formula & case & theory & remark & result \\
\hline
bare TiN(100) & reaction 2 PC6H6O3* → PC6H6O2* + PC6H5O3* + HO* at a full inhibitor layer of phenylphosphonic acid (bound by PhPO3H2 → PC6H6O3* + ½ H2; 4.5 per nm²), 1.78 nm² cell & transition-state theory on optB88-vdW//r2SCAN+rVV10 & r2SCAN+rVV10 missed its lab check on layers' densities and losses; a higher saddle may lie on the way; other bonds change too; the products may lie far above their lowest places; with estimated vibrations & base-10 logarithm of the reverse rate coefficient in s⁻¹ at 250 °C 9.3 \\
non-crystalline HfO$_2$ with 6.7 surface OH groups per square nanometer & reaction O-H* + HfCpCl3 → O-Hf(C5H5)Cl2* + HCl (HfCpCl3 = trichloro(cyclopentadienyl)hafnium) at a full inhibitor layer of acetylacetone (enol) (bound by Hacac + OH* → C5H7O2* + H2O; 3.3 per nm²), 1.19 nm² slab cell, gas phase at 10 Pa & transition-state theory on optB88-vdW//r2SCAN+rVV10 & not checked against measurements; a surface atom is drawn up, over an unknown barrier; an unconfirmed saddle; one patch of a glass that a learned potential made; with estimated vibrations & log10 k$_{fwd}$ (k$_{fwd}$ in s⁻¹, adsorbed reactant) at 250 °C -6.6 \\
bare W(110) & reaction C4H9S* + H2O → BuSH + OH* at a full inhibitor layer of butanethiol (bound by BuSH → C4H9S* + ½ H2; 6.1 per nm²), 1.48 nm² cell & rev-vdW-DF2//r2SCAN+rVV10 & r2SCAN+rVV10 missed its lab check on layers' densities and losses; includes a rearrangement of the surface & transition-state energy relative to the adsorbed state 0.44 eV \\
hydroxylated hexagonal La2O3(0001), with 10.0 OH per nm² & tetrakis(dimethylamido)hafnium adsorbed on a full inhibitor layer of aniline (bound by aniline + OH* → C6H6N* + H2O; 3.3 per nm²), 1.20 nm² cell & r2SCAN+rVV10 & not checked against measurements; the slab has a lower form; the surface has many forms, and lower ones may exist & E$_{ads}$ of the molecule (negative = bound) -0.79 eV \\
clean Ru(10$\bar{1}$0) & reaction Ru(EtCp)2 → C14H17Ru* + H* (by C-H scission; Ru(EtCp)2 = bis(ethylcyclopentadienyl)ruthenium), simulation cell cross-section 0.92 nm² & rev-vdW-DF2//r2SCAN+rVV10 & not checked against measurements; its electronic state is in doubt; r2SCAN+rVV10's magnetism here may be an artefact & ΔE, separated reactants → adsorbed products -3.90 eV \\
β-Si$_3$N$_4$(0001) (surface groups per nm²: 6.0 Si-H, 6.0 NH) & reaction N-H* + Ru(tmm)(CO)3 → N-Ru(CO)3(tmm·H)* (Ru(tmm)(CO)3 = tricarbonyl(trimethylenemethane)ruthenium), simulation cell cross-section 1.50 nm² & r2SCAN+rVV10 & this method missed its lab check on barriers & transition-state energy relative to the adsorbed state 2.89 eV; transition-state energy referenced to the reactants at infinite separation 2.36 eV \\
non-crystalline Al$_2$O$_3$ with 7.2 surface OH groups per square nanometer & MoOF4 adsorbed on a full inhibitor layer of acetic acid (bound by AcOH + OH* → C2H3O2* + H2O; 5.4 per nm²), simulation cell cross-section 1.11 nm² & rev-vdW-DF2//r2SCAN+rVV10 & not checked against measurements; one patch of a glass that a learned potential made; the reference layer relaxed to a lower form; the slab has a lower form & E$_{ads}$ of the molecule (negative = bound) -0.98 eV \\
clean Co(0001) & reaction CoCp2 → Co(C5H5)* + C5H5* (CoCp2 = bis(cyclopentadienyl)cobalt) at a full inhibitor layer of butanethiol (bound by BuSH → C4H9S* + ½ H2; 6.1 per nm²), simulation cell cross-section 1.47 nm² & optB88-vdW//r2SCAN+rVV10 & not checked against measurements; a surface atom is drawn up, over an unknown barrier; from a constrained structure, not a true saddle; its electronic state is in doubt & transition-state energy relative to the adsorbed state 4.60 eV \\
amorphous MoO3 with 4.1 OH per nm² (a model of molybdenum's native oxide), carrying the product of Ru(cymene)(chd) → Ru(cymene)* + chd & reaction Ru(cymene)* + H2 → Ru(H2)* + cymene, 1.46 nm² slab cell, gas phase at 10 Pa & transition-state theory on HSE06-D3(BJ)//r2SCAN+rVV10 & not checked against measurements; a lower path may exist; from a constrained structure, not a true saddle; one patch of a glass that a learned potential made; the precursor's own reaction is doubtful; with estimated vibrations & decadic logarithm of the reaction probability per incident molecule at 250 °C -8.4 \\
O-precovered Mo(110) (θ = 0.5 ML, threefold hollows, 2×1 structure) & reaction Ru(tmm)(CO)3 → Ru(tmm)(CO)2* + CO* (Ru(tmm)(CO)3 = tricarbonyl(trimethylenemethane)ruthenium) at a full inhibitor layer of butanethiol (bound by BuSH → C4H9S* + ½ H2; 5.0 per nm²), simulation cell cross-section 1.82 nm² & r2SCAN+rVV10 & not checked against measurements & ΔE, separated reactants → adsorbed products 0.90 eV \\
clean Cu(111) & reaction Hf(NMe2)4 → C8H23HfN4* + H* (by C-H scission; Hf(NMe2)4 = tetrakis(dimethylamido)hafnium) at a full inhibitor layer of butyltrihydroxysilane (bound by Si(nBu)(OH)3 → SiC4H11O3* + ½ H2; 5.4 per nm²), 1.48 nm² slab cell, gas phase at 10 Pa & transition-state theory on optB88-vdW//r2SCAN+rVV10 & not checked against measurements; a surface atom is drawn up, over an unknown barrier; from a constrained structure, not a true saddle; the final products' energy is unknown; the reference layer relaxed to a lower form; with estimated vibrations & log10 of the net rate per site in s⁻¹ at 150 °C, ignoring competing reactions -31.6; log10 of the net rate per site in s⁻¹ at 250 °C, ignoring competing reactions -26.6; log10 of the net rate per site in s⁻¹ at 350 °C, ignoring competing reactions -23.2 \\
(101) surface of α-cristobalite SiO$_2$ with an areal chlorine density of 4.9 nm⁻² & reaction RuO4 → RuO4 (which only trades O with the surface, and is left with no bond to it), 1.63 nm² slab cell, gas phase at 10 Pa & transition-state theory on ωB97M-V//r2SCAN+rVV10 & r2SCAN+rVV10 missed its lab check on sticking probabilities; its electronic state is in doubt; with estimated vibrations & log10 k$_{fwd}$ (k$_{fwd}$ in s⁻¹, adsorbed reactant) at 250 °C -16.0 \\
clean c-TaN(100), distorted & MoCl5 adsorbed, simulation cell cross-section 1.54 nm² & r2SCAN+rVV10 & includes a rearrangement of the surface; the ideal slab's distortion is peculiar to this cell & shortest chlorine–tantalum distance, from the molecule to the surface 2.41 Å; shortest molybdenum–nitrogen distance, from the molecule to the surface 2.25 Å; adsorption-induced elongation of the molecule's longest-stretched Mo-Cl bond 12 %; net charge of the adsorbed molecule by Bader charge analysis -1.80 e \\
wz-CoO(0001) with 5.7 bridging OH nm⁻², as a model of the native oxide on cobalt & reaction C4H9S* + H2O → BuSH + OH* at a full inhibitor layer of butanethiol (bound by BuSH + OH* → C4H9S* + H2O; 5.7 per nm²), simulation cell cross-section 1.40 nm² & r2SCAN+rVV10 & this method missed its lab check on layers' densities and losses & transition-state energy referenced to the reactants at infinite separation 0.12 eV; ΔE, separated reactants → adsorbed products -0.08 eV; ΔE$_r$ for non-interacting reactants going to non-interacting products 1.37 eV; annealed-surface reaction energy, separated reactants to separated products 0.77 eV; desorption energy E$_{des}$ of the gas-phase product 1.45 eV \\